1. S diffusion along the coincidence interface of Ir(111) with bcc Ta(110), heterointerface cell of 6:5 surface cells at 19.5°, Ta lattice strained to fit by 0.8% and -1.3%: RPBE (remark: the same calculation in r2SCAN missed its lab check; an idealized interface; metastable, as the host can rebuild around the defect; the defect probably lies lower away from the interface) relative stability of the S interstitial/interstitialcy (energy above the lowest-energy S state there) 0.00 eV